compound, space group, case, theory, remark, result
hexagonal ordered Hf0.5Zr0.5Ni3, "P-6m2, No. 187", -0.5% biaxial strain parallel to (10-10), vdW-DF-C09, -, density of states within about 0.2 eV of the Fermi level 0.244 states/eV per atom
orthorhombic NbMoO5, "Amm2, No. 38", -1.5% biaxial strain parallel to (001), PBE, -, density of states within about 0.2 eV of the Fermi level 0.305 states/eV per atom; spin polarisation near the Fermi level -5.15 %
tetragonal CuInSn, "I4mm, No. 107", 2 GPa, PBE, doubtful, density of states within about 0.2 eV of the Fermi level 0.472 states/eV per atom; mean Fermi velocity 9.930 10⁵ m/s
hexagonal NbN (niobium mononitride), "P6_3mc, No. 186", -, r²SCAN, -, density of states within about 0.2 eV of the Fermi level 0.256 states/eV per atom; mean Fermi velocity 3.191 10⁵ m/s
tetragonal PrNi2B2C, "I4/mmm, No. 139", "(110) biaxial strain, ε∥ = +2.4%, ε⊥ = 0", PBEsol, "doubtful: the cells may be in different spin or electronic states, so their differences needn't come from the stated change", density of states within about 0.2 eV of the Fermi level 1.614 states/eV per atom; spin polarisation near the Fermi level 70.87 %; largest spin moment on one atom 1.774 μB; energy relative to the unstrained cell 14.51 meV/atom
hexagonal ordered W0.5Mo0.5PCl, "P-6m2, No. 187", 1.5 GPa, PBE+D3(BJ), -, density of states within about 0.2 eV of the Fermi level 0.666 states/eV per atom
orthorhombic Cd3CTe, "Pmmm, No. 47", -, SCAN, -, density of states within about 0.2 eV of the Fermi level 0.221 states/eV per atom
monoclinic CoAl5, "P2/m, No. 10", +2% biaxial strain parallel to (001), revTPSS, -, density of states within about 0.2 eV of the Fermi level 0.388 states/eV per atom
rhombohedral Au5Sn, "R32, No. 155", "uniaxial ε_[11-20] = +2%, ε⊥ = 0", RPBE, -, density of states within about 0.2 eV of the Fermi level 0.289 states/eV per atom
orthorhombic ordered Sn0.5Ge2.5Pb2, "Imm2, No. 44", -, PBEsol, -, density of states within about 0.2 eV of the Fermi level 0.143 states/eV per atom
tetragonal PdAg3, "I4/mmm, No. 139", -1.5% uniaxial strain parallel to [001], LDA, -, "density of states within about 0.2 eV of the Fermi level 0.282 states/eV per atom; mean Fermi velocity 10.13 10⁵ m/s; energy relative to the unstrained cell 0.572 meV/atom; uniaxial stress, positive in tension -0.760 GPa"
cubic perovskite BaNbO3, -, -, r²SCAN, -, density of states within about 0.2 eV of the Fermi level 0.251 states/eV per atom
tetragonal FePd3Cu3Al, "P-4m2, No. 115", -, PBE, -, density of states within about 0.2 eV of the Fermi level 0.585 states/eV per atom; spin polarisation near the Fermi level -59.93 %; largest spin moment on one atom 3.020 μB
trigonal TaNbVN3, "P3m1, No. 156", "uniaxial ε_[1-100] = +2%, ε⊥ = 0", MS2, -, density of states within about 0.2 eV of the Fermi level 0.091 states/eV per atom
rhombohedral ordered HgS0.5Se0.5, "R-3m, No. 166", -, BLYP, -, density of states within about 0.2 eV of the Fermi level 0.460 states/eV per atom; mean Fermi velocity 4.522 10⁵ m/s
orthorhombic ZrWC2, "Pmm2, No. 25", -3% uniaxial strain parallel to [001], WC, -, density of states within about 0.2 eV of the Fermi level 0.730 states/eV per atom; mean Fermi velocity 3.044 10⁵ m/s
trigonal Na2ZnGeO4, "P-3m1, No. 164", -, PBE, -, density of states within about 0.2 eV of the Fermi level 0.633 states/eV per atom
orthorhombic ScTiN2, "Pmmn, No. 59", -1% uniaxial strain parallel to [010], PBE, -, "density of states within about 0.2 eV of the Fermi level 0.300 states/eV per atom; energy relative to the unstrained cell 1.532 meV/atom; uniaxial stress, positive in tension -4.629 GPa"
VCoNiSi6, I4mm, "+3% biaxial strain in the (001) plane, other dimensions held", PBE, -, "density of states within about 0.2 eV of the Fermi level 0.374 states/eV per atom; energy relative to the unstrained cell 23.18 meV/atom; mean in-plane stress, positive in tension 8.341 GPa"
WN, P63mc, +3% biaxial strain in the (0001) plane, PBEsol, -, "density of states within about 0.2 eV of the Fermi level 0.716 states/eV per atom; mean Fermi velocity 3.657 10⁵ m/s; energy relative to the unstrained cell 25.76 meV/atom; mean in-plane stress, positive in tension 11.73 GPa"
hexagonal WVSe4, "P-6m2, No. 187", -2.25% uniaxial strain parallel to [1-100], PBE+D3(BJ), -, "density of states within about 0.2 eV of the Fermi level 0.268 states/eV per atom; spin polarisation near the Fermi level -22.58 %; largest spin moment on one atom 0.820 μB; energy relative to the unstrained cell 5.288 meV/atom; uniaxial stress, positive in tension -3.801 GPa"
R8 elemental tin, -, -, rSCAN, -, density of states within about 0.2 eV of the Fermi level 0.150 states/eV per atom
marcasite-type nickel diarsenide, -, -, PBEsol, -, density of states within about 0.2 eV of the Fermi level 0.393 states/eV per atom
PtFe, Pm-3m, -, PBEsol, not the ground state, density of states within about 0.2 eV of the Fermi level 1.397 states/eV per atom; mean Fermi velocity 3.157 10⁵ m/s; spin polarisation near the Fermi level -81.82 %; elastic constant C11 120.0 GPa; elastic constant C12 265.0 GPa; elastic constant C44 98.69 GPa
cubic Li2IrCd, "F-43m, No. 216", keeping the Li2IrGa lattice, optB86b-vdW, -, density of states within about 0.2 eV of the Fermi level 0.285 states/eV per atom; mean Fermi velocity 6.202 10⁵ m/s
orthorhombic ScSbS3, "Immm, No. 71", 4 GPa, LDA, -, density of states within about 0.2 eV of the Fermi level 0.397 states/eV per atom
tetragonal PbSiGe2, "P-4m2, No. 115", -, LDA, -, density of states within about 0.2 eV of the Fermi level 0.104 states/eV per atom
trigonal TaVS2Se2, "P3m1, No. 156", 1.5 GPa, vdW-DF-C09, -, density of states within about 0.2 eV of the Fermi level 0.697 states/eV per atom; spin polarisation near the Fermi level -7.21 %; largest spin moment on one atom 0.633 μB
orthorhombic NbPS, "Immm, No. 71", -, PBE, -, density of states within about 0.2 eV of the Fermi level 0.599 states/eV per atom
hexagonal close-packed osmium, -, 4 GPa, PBEsol, -, density of states within about 0.2 eV of the Fermi level 0.563 states/eV per atom; mean Fermi velocity 8.103 10⁵ m/s
antiperovskite Sm3InN, -, -, PBE, -, density of states within about 0.2 eV of the Fermi level 3.956 states/eV per atom; spin polarisation near the Fermi level 75.23 %; largest spin moment on one atom 5.408 μB
cubic AuAgSc2, "Fm-3m, No. 225", -, PBE, -, density of states within about 0.2 eV of the Fermi level 0.824 states/eV per atom; mean Fermi velocity 3.974 10⁵ m/s; shear modulus (Hill average) 33.12 GPa; Young's modulus (Hill average) 88.85 GPa; elastic constant C11 120.3 GPa; elastic constant C12 79.92 GPa